gas-phase dissociative electron attachment e⁻ + Sb(OMe)3 → Sb(OMe)2⁻ + OCH3 by B2GP-PLYP-D3(BJ)//ωB97X-D3(BJ) (remark: not checked against measurements) -> 0 K thermochemical threshold energy 2.13 eV
indium gallium zinc oxide (InGaZnO4) [P2/m], S atom occupying an O lattice site, ordered cation arrangement, at the O site with 2 Ga and 2 Zn nearest neighbours, mean distance 1.99 Å, net magnetization 1 μB in charge state +3 and 0 μB in charge state +2, metastable structure in charge state +3 by HISS (remark: one charge is never the lowest (negative U); an unsure charge correction; such values missed their lab check) -> relaxation energy in charge state +3, from the equilibrium geometry of charge state +2 1.00 eV, mean number of phonons emitted (Huang–Rhys factor) on relaxing in charge state +3 from the charge +2 geometry 40, ħΩ (charge +3, +3/+2 configuration coordinate) 20 meV, relaxation energy in charge state +2, from the equilibrium geometry of charge state +3 1.15 eV, mean number of phonons emitted (Huang–Rhys factor) on relaxing in charge state +2 from the charge +3 geometry 49, ħΩ (charge +2, +3/+2 configuration coordinate) 20 meV
gas-phase reaction BH2Br → BHBr + H by ωB97M(2)//PBE0-D3(BJ) (remark: not checked against measurements) -> enthalpy of reaction at 298 K 437.8 kJ mol⁻¹
unimolecular decomposition Mg(SH)2⁻ → SH + Mg(SH)⁻ in vacuum by ωB97M-V//ωB97X-D3(BJ) (remark: not checked against measurements) -> fragmentation energy at 0 K 2.95 eV
Mo in place of one Cu atom 1.8 Å below the Cu(100) surface by BEEF-vdW on rescaled rev-vdW-DF2 geometries (remark: the same calculation in rev-vdW-DF2 missed its lab check on pure metals) -> Mo-for-Cu substitution energy vs. solid molybdenum and copper 1.78 eV, seg. energy (ref. like site at depth 5.4 Å, negative favors this site) 0.04 eV
O at a subsurface interstitial site of Ir(111), least strongly bound atom of the O adlayer (10.3 nm⁻², 6 per cell), lowest-energy site at a depth of up to 2.15 Å, other adatoms remaining on the surface by RPBE on rescaled rev-vdW-DF2 geometries (remark: the same calculation in rev-vdW-DF2 missed its lab check on pure metals) -> E − E(O on surface) 2.03 eV
Br2 adsorbed on the bare (110) facet of Mo, coverage 0.89 per nm², reacted: split into 2 × Br (on Mo), 1 Br-Br bond opened by r2SCAN+rVV10 (remark: this method missed its lab check) -> ΔE_ads, reactive, from the gas phase (exothermic < 0) -6.13 eV
otherwise clean Si(001)-2×1, with one Ge atom just under the site, reaction SiH2* → SiH* + H* (decomposition of an adsorbed fragment; the group's H moves to a surface Si atom that is two bonds from its site) bridging the two atoms of one dimer (Si and Si), 2.36 nm² cell by transition-state theory on r2SCAN+rVV10 (remark: this method missed its lab check on barriers; the path was followed in a higher electronic state) -> log10 k (k in s⁻¹) at 400 °C 5.5, log10 k (k in s⁻¹) at 600 °C 7.2, log10 k (k in s⁻¹) at 800 °C 8.3, log10 k (k in s⁻¹) at 1000 °C 9.1
gas-phase reaction AlH2(EtCp) → AlH(EtCp) + H by ωB97M-V//PBE0-D3(BJ) (remark: not checked against measurements) -> enthalpy of reaction at 298 K 341.4 kJ mol⁻¹
HF on NH2/H-terminated Si(100)-(2×1), one of each per dimer, with the NH2 groups all on one side of the dimer row, intact molecule, surface coverage 0.85 nm^-2 by rev-vdW-DF2//r2SCAN+rVV10 (remark: not checked against measurements) -> energy of adsorption, negative when adsorption is favorable -0.76 eV
Be-doped monoclinic HfO2 (P21/c) with Be on 3.12% of cation sites and charge-compensating vacancies on 1.56% of O sites, epitaxially strained to the (001) plane of the polar phase at -2% biaxial strain, in its own lowest-energy orientation, single Hf31BeO63 SQS by r2SCAN+rVV10 -> average Born effective charge of Be 2.03 e, average Born effective charge of Hf 5.12 e, average Born effective charge of O -2.55 e
amorphous InGaZnO_x (In/Ga/Zn molar ratio 3/1/1), O atom (neighbours Ga at 1.87 Å (which has 4 O), Zn at 1.99 Å (4 O), In at 2.14 Å (6 O), In at 2.54 Å (6 O)), quenched structure 3, no defects, broadening of 1 eV, energy axis shifted so the ZnO peak matches experiment by LAK with a full core hole on r2SCAN geometries (remark: such values missed their lab check; a learned potential made the glass) -> E_onset (O K-edge, σ = 0.25 Mb) 532.12 eV, E_centroid (O K-edge XAS, 528–548 eV) 538.60 eV, E_peak (O K-edge XAS, peak 1 of 4) 533.9 eV, energy position of oxygen K-edge XANES peak 2 of 4 536.7 eV, O K-edge XAS peak energy E_peak (3rd of 4) 538.6 eV, position of the 4th of 4 absorption peaks at the O K edge 542.4 eV
gas-phase reaction Al(dmap)Cl2 → AlHCl2 + CH3N(CH3)CH2C(CH3)O, dmap: 1-dimethylamino-2-propoxide by transition-state theory on CCSD(T)//PBE0-D3(BJ) with Lindemann falloff (remark: the same calculation in ωB97M-V missed its lab check on main-group rates; the saddle lies below the separated products) -> lg(k/s⁻¹) at 300 °C in 100 Pa of N2 -10.2
the reaction SiBr2I* → SiBrI* + Br* on Si-terminated tetragonal WSi2(112) by optB88-vdW//rev-vdW-DF2 (remark: not checked against measurements) -> ΔE of reaction with adsorbates at infinite separation -0.44 eV
freestanding HfO2 membrane with (011) faces and 8 cation layers, derived from the polar oIII polymorph (Pca2_1), polar axis c, in-plane lattice relaxed, with areas as cut, with 1 × (OH⁻ added on the positive face and H⁺ added on the negative face) per 37 Å² cell by r2SCAN+rVV10 (remark: not checked against measurements) -> distance between cation planes 1 and 2, counting from the positively polarised side 1.384 Å, distance between cation planes 2 and 3, counting from the positively polarised side 1.984 Å, distance between cation planes 3 and 4, counting from the positively polarised side 1.741 Å, distance between cation planes 4 and 5, counting from the positively polarised side 1.831 Å, distance between cation planes 5 and 6, counting from the positively polarised side 1.756 Å, distance between cation planes 6 and 7, counting from the positively polarised side 1.871 Å
bare TiN(100), reaction OctSH → C8H17S* + H* (by S-H scission, with the H going to the surface's N; OctSH = 1-octanethiol), 1.78 nm² cell, gas at 10 Pa by transition-state theory on optB88-vdW//r2SCAN+rVV10 (remark: r2SCAN+rVV10 missed its lab check on sticking probabilities) -> common logarithm of the forward reaction rate coefficient (per second, from the adsorbed state) at 250 °C 10.2
the aqueous cleavage of the Si-N bond of Si(OH)3-NHBH2 (a cluster model of SiBN) by OH⁻, 3 further explicit waters, etchant at 1 mol/L, associative path by ωB97M-V/C-PCM//B3LYP-D4 (remark: this method missed its lab check) -> free energy of the pre-reaction complex with respect to the isolated reactants at 25 °C -17.0 kJ mol⁻¹, free energy of the Si–O bond-forming transition state TS1 relative to the isolated reactants at 25 °C 36.2 kJ mol⁻¹, ΔGIM relative to the sum of the isolated reactants (adduct intermediate, T = 25 °C) 9.8 kJ mol⁻¹, Gibbs free energy of TS2 (Si–N bond cleavage with H transfer) relative to the separated reactants at 25 °C 46.7 kJ mol⁻¹, Gibbs free energy of the product complex relative to the separated reactants at 25 °C -55.9 kJ mol⁻¹
clean (10-10)-oriented AlN surface, O atom (bonded to H and C; donating an H bond to N) of intact adsorbed acetic acid, surface coverage 1.08 nm⁻² by PBEsol ΔSCF on r2SCAN+rVV10 geometries (remark: not checked against measurements; at best metastable, as a reacted form is lower) -> change in oxygen 1s binding energy from that of oxygen bonded to hydrogen and carbon in AcOH vapor -3.77 eV
CuAu-I ordered In0.5Ga0.5As [P-4m2], Cu atom occupying a Ga lattice site, atomically ordered alloy, global-minimum geometry for each charge state q by hybrid DFT (HSE06) (remark: not checked against measurements) -> lowest principal value of the defect elastic dipole, q = -2, Fermi energy at the valence-band maximum (expansion positive) -3.0 eV, median eigenvalue of Pij for q = -2 and EF = Ev (positive = lattice expansion) -3.0 eV, largest eigenvalue of the defect force-dipole tensor at charge -2, with the Fermi level at the valence band edge (positive when the defect expands the lattice) 1.6 eV
aluminum antimonide (AlSb), Sn atom occupying an Al lattice site by r2SCAN+rVV10 -> number of unpaired electrons (q = +1) 0.0, number of unpaired electrons (q = 0) 1
(0001)-oriented β-Si3N4 with surface concentrations of 6.0 × 10¹⁴ NH2/cm² and 6.0 × 10¹⁴ NH/cm², Mo atom (in F4H2MoN; bonded to 4 F and N, and to N of the surface) of the adsorbed product of the step N-MoF5* + NH3 → N-MoF4(NH2)* + HF (earlier: MoF6 binds at N-H and loses F as HF), surface coverage 0.67 nm⁻² by r2SCAN ΔSCF on r2SCAN+rVV10 geometries (remark: not checked against measurements; the product may have lower forms; functionals disagree widely; less sure for a transition metal in a compound) -> initial-state component of the Mo 3d5/2 binding energy shift with respect to Mo coordinated by 6 F atoms in gaseous MoF6 -5.55 eV
H_i in a-In-Ga-O (In:Ga = 1:1), mean over O sites whose first shell is 2 In + 2 Ga by DFT (r2SCAN) (remark: a learned potential made the glass; not checked against measurements) -> energy referenced to the average over O sites, charge +1 0.18 eV
gaseous MoFCl3, name: trichlorofluoromolybdenum by binary-encounter-Bethe (BEB) theory on Hartree-Fock orbitals with an ωB97M-V threshold (remark: not checked against measurements; Hartree-Fock's electronic state may differ from DFT's) -> electron collisional ionisation rate coefficient in a Maxwellian plasma with kT_e = 2 eV 2.3e-16 m³/s, electron collisional ionisation rate coefficient in a Maxwellian plasma with kT_e = 3 eV 2e-15 m³/s, electron collisional ionisation rate coefficient in a Maxwellian plasma with kT_e = 5 eV 1.5e-14 m³/s, electron collisional ionisation rate coefficient in a Maxwellian plasma with kT_e = 10 eV 8.5e-14 m³/s
reaction Ru(CH2CHCH2)2(cod)* → Ru(CH2CHCH2)2* + cod* on Ru(0001), cod: 1,5-cyclooctadiene by RPBE//rev-vdW-DF2 (remark: it probably has a faster way to split; only an estimate, as no saddle converged) -> transition-state level on the energy profile, with the gas-phase reactant as zero 2.29 eV